Computed values

- Cu3KO2 in P-3m1, #164: DFT-HSE06 calculated bandgap energy 2.72 eV